C10H20ClNO3 in Cc / r²SCAN+rVV10 shifted to the HSE06 gap / onset of direct absorption at 1 per μm 6.75 eV / computed onset above band gap 0.03 eV / onset of direct absorption at 10 per μm 8.06 eV / direct absorption at 589 nm 0.00 per μm / efficiency of an ideal solar cell 0.5 μm thick by direct absorption 0.0 %
Ti4RuIr3 in Fmmm / r2SCAN meta-GGA / bulk modulus 238 GPa
ScHfZrCu intermetallic in P4mm, tetragonal / r2SCAN meta-GGA / width of hyperbolic range 0.00 eV / mean interband ε2 from 800 to 2500 nm 44
NaCaBrCl2 in P21/m / r²SCAN+rVV10 / mean Bader charge (Na) 0.89 e / mean Bader charge (Ca) 1.60 e / mean Bader charge (Br) -0.81 e / mean Bader charge (Cl) -0.84 e
In6Ga in C2/m / r2SCAN meta-GGA / field gradient Vzz (Ga) -6.12 ×10²¹ V/m² / field gradient's asymmetry (Ga) 0.17 / quadrupole coupling size (Ga) 25.3 MHz / highest NQR line (Ga) 12.7 MHz
lanthanum tantalum iridium germanide (La2TaIr4Ge3) in P-4m2, tetragonal / r2SCAN meta-GGA (remark: metallic, and in good metals electrons carry most of the heat) / bulk over shear modulus 3.00 / longitudinal sound speed 4.35 km/s / transverse sound speed 2.09 km/s / mean sound speed 2.35 km/s / Debye temperature 262 K / minimum lattice thermal conductivity 0.66 W/(m K)
lithium magnesium osmium hydride (LiMg4Os2H13) in P63/mmc, hexagonal / r2SCAN meta-GGA / distance to the next valence band 0.00 eV
indium gallium aluminum bromide (InGaAl2Br8) in P-3m1, trigonal / r²SCAN+rVV10 / electrons per atom (filled shells, Al 3p) 1.5 / electrons per atom (filled shells, Br 4p) 5.4 / band centre from the valence band top (filled shells, Br 4p) -1.94 eV